Crystal, Symmetry, System, Theory, DOS within ~0.2 eV of E_F [states/eV per atom]
Ga3NAsSb, #44, "(100) slab, 3.7-Å-thick slab", LDA, 0.156